DFT results

GaVSe3 (P21/m) by r2SCAN+rVV10 => heat of formation -0.8 eV atom⁻¹
PdSeO3 (P21/m), C on O's site, site 2e at 0.29 0.25 0.94 by HSE06 (remark: further charges may be stable) => (0/-) thermodynamic transition level above the valence band edge 1.88 eV, (0/-) thermodynamic transition level below the conduction band edge 0.96 eV
Ga<sub>3</sub>AlO<sub>6</sub> (R-3, no. 148), Si dopant on a Ga site, Wyckoff position 6c at (0, 0, 0.07), growth conditions giving the defect its lowest formation energy by r2SCAN with HSE06 band edges => defect formation energy with E<sub>F</sub> halfway between the VBM and CBM -0.22 eV
monoclinic Cu2SiS3 (Cc), (201) surface, ending in S over Si (out of SiS), S (out of CuS) and Cu, from the bulk band edges by HSE06 => IP 5.8 eV